DFT results

* Tm4B3C4 (P-1): r2SCAN second-highest principal plasma energy divided by the highest 0.90, planar-surface αs 61 %, daylight transmittance at a film thickness of 10 nm 47 %, negative of the ratio of the real to the imaginary part of the permittivity at 633 nm 0.00, optical reflectivity at a wavelength of 633 nm 31 %, reflectance contrast between polarisations at 633 nm 18 points